Q: What does LAK on r2SCAN geometries give for a Zn atom (bonded to 4 O; 3.01 Å from the defect) at an O vacancy holding one H (charge +1; as H on metal; the missing O was bonded to 1 In and 2 Zn; nearest metals Zn at 1.8 Å, In at 2.2 Å, Zn at 2.3 Å, In at 2.8 Å and Ga at 3.1 Å) in amorphous InGaZnO4 (cooled at 270 K/ps) (remark: such values missed their lab check; a learned potential made the glass; includes a lasting rearrangement of the glass)?
A: The C_Q(⁶⁷Zn) is 23.3 MHz.